Computed values

| formula | space group | functional | result |
|---|---|---|---|
| PdPt5Cu4 | P4/mmm, no. 123 | r2SCAN meta-GGA | field gradient Vzz (Pd) 1.22 ×10²¹ V/m²; field gradient's asymmetry (Pd) 0.00; quadrupole coupling size (Pd) 19.5 MHz; highest NQR line (Pd) 5.86 MHz |
| La3YNi2 | C2/m, no. 12 | r2SCAN meta-GGA | field gradient Vzz (Y) 5.59 ×10²¹ V/m²; field gradient's asymmetry (Y) 0.02 |
| Y6SnSe4 | Cmcm | r2SCAN+rVV10 | field gradient Vzz (Sn) -10.6 ×10²¹ V/m²; field gradient's asymmetry (Sn) 0.55 |
| GdC6N9 | Cmcm | r2SCAN meta-GGA | field gradient Vzz (Gd) -15.6 ×10²¹ V/m²; field gradient's asymmetry (Gd) 0.16; quadrupole coupling size (Gd) 479 MHz; highest NQR line (Gd) 240 MHz |
| Ba5Sn2Sb | I4/mcm, no. 140 | r2SCAN meta-GGA | field gradient Vzz (Sn) 20.2 ×10²¹ V/m²; field gradient's asymmetry (Sn) 0.19; field gradient Vzz (Sb) 4.54 ×10²¹ V/m²; field gradient's asymmetry (Sb) 0.00; quadrupole coupling size (Sb) 59.6 MHz; highest NQR line (Sb) 17.9 MHz |
| Sr2AuIn | P4/mmm, no. 123 | r2SCAN meta-GGA | field gradient Vzz (Sr) -0.62 ×10²¹ V/m²; field gradient's asymmetry (Sr) 0.00; quadrupole coupling size (Sr) 4.58 MHz; highest NQR line (Sr) 0.763 MHz; field gradient Vzz (In) -9.95 ×10²¹ V/m²; field gradient's asymmetry (In) 0.00 |
| Na2MgMn2O6 | C2/m, no. 12 | r2SCAN+U | field gradient Vzz (Na) -1.41 ×10²¹ V/m²; field gradient's asymmetry (Na) 0.05; quadrupole coupling size (Na) 3.55 MHz; highest NQR line (Na) 1.78 MHz; field gradient Vzz (Mg) 1.12 ×10²¹ V/m²; field gradient's asymmetry (Mg) 0.64 |
| CrMnInC | P-3m1 | r2SCAN meta-GGA | field gradient Vzz (Cr) 1.46 ×10²¹ V/m²; field gradient's asymmetry (Cr) 0.00; quadrupole coupling size (Cr) 5.29 MHz; highest NQR line (Cr) 2.65 MHz; field gradient Vzz (Mn) -0.56 ×10²¹ V/m²; field gradient's asymmetry (Mn) 0.00 |
| Zr4RhAg | Cmmm, no. 65 | r2SCAN meta-GGA | field gradient Vzz (Rh) -2.03 ×10²¹ V/m²; field gradient's asymmetry (Rh) 0.41; field gradient Vzz (Ag) -7.54 ×10²¹ V/m²; field gradient's asymmetry (Ag) 0.12 |
| sodium pentafluorotellurate(IV) (NaTeF5) | Pnma, no. 62 | r2SCAN meta-GGA | field gradient Vzz (Na) 0.92 ×10²¹ V/m²; field gradient's asymmetry (Na) 0.27; quadrupole coupling size (Na) 2.31 MHz; highest NQR line (Na) 1.17 MHz; field gradient Vzz (Te) -38.9 ×10²¹ V/m²; field gradient's asymmetry (Te) 0.02 |
| Sr10Cu5WMo4O30 | C2/m, no. 12 | r2SCAN+U | field gradient Vzz (W) -6.83 ×10²¹ V/m²; field gradient's asymmetry (W) 0.19 |
| AuTi3S6 | R-3, no. 148 | r2SCAN meta-GGA | field gradient Vzz (S) 4.95 ×10²¹ V/m²; field gradient's asymmetry (S) 0.10; quadrupole coupling size (S) 8.30 MHz; highest NQR line (S) 4.16 MHz |